Calculated properties

We ran DFT-PBEsol on a single GeS sheet adopting the SnS crystal structure (at +2% strain along the armchair axis with the other axis held, in a form with the cell's two metals shifted opposite ways, on the polar form's lattice) (remark: not checked against measurements) and found that its energy relative to the polar form is 117.57 meV per 4-atom cell.

When an SnS-type monolayer of SnS (at +2% strain along the armchair axis with the other axis held, in a form with the polar displacement turned along the zigzag axis, on the polar form's lattice) is calculated with r2SCAN+rVV10 (remark: not checked against measurements), the energy relative to the polar form is 165.21 meV per 4-atom cell.

We ran DFT-PBEsol on a single SnTe sheet adopting the SnS crystal structure (paraelectric structure with the lattice parameters of the polar phase, at a biaxial strain of -2%) (remark: not checked against measurements; it has no polar well) and found that its energy relative to the polar form is 0.00 meV per 4-atom cell.

We ran DFT (LDA) on an SnS-type monolayer of SnSe (at -2% strain along the armchair axis with the other axis held, in a form with no polar shift, on the polar form's lattice) (remark: not checked against measurements; it has no polar well) and found that its energy relative to the polar form is 0.00 meV per 4-atom cell.

We ran HSE06 on r2SCAN+rVV10 geometries on an SnS-type monolayer of GeSe (at -1% biaxial strain, in a form with no polar shift, on the polar form's lattice) (remark: not checked against measurements) and found that its energy relative to the polar form is 473.45 meV per 4-atom cell.